Simulation summary

At the transition-state theory on r2SCAN+rVV10 level, the reaction Si2H6(g) → SiH3* + SiH3* (dissociative adsorption; the two halves go to facing atoms of two dimer rows) at whichever two nearby dimer atoms give the lowest path (bare Si and bare Si) on clean Si(001)-2×1, calculated in a cell of four dimers (1.18 nm² cell) (remark: this method missed its lab check on barriers; a spin crossing wasn't calculated; a state with two lone dangling bonds may have a lower, spin-polarized form) shows a log10 of the rate of crossing the barrier in s⁻¹ (from the gas at 1 Torr, per free site, 400 °C) of 2.3, a log10 of the rate of crossing the barrier in s⁻¹ (from the gas at 1 Torr, per free site, 600 °C) of 2.3, a log10 of the rate of crossing the barrier in s⁻¹ (from the gas at 1 Torr, per free site, 800 °C) of 2.3, a log10 of the rate of crossing the barrier in s⁻¹ (from the gas at 1 Torr, per free site, 1000 °C) of 2.4, a log10 of the rate constant of crossing the barrier in s⁻¹ (from the adsorbed state, 400 °C) of 8.8 and a log10 of the rate constant of crossing the barrier in s⁻¹ (from the adsorbed state, 600 °C) of 9.6.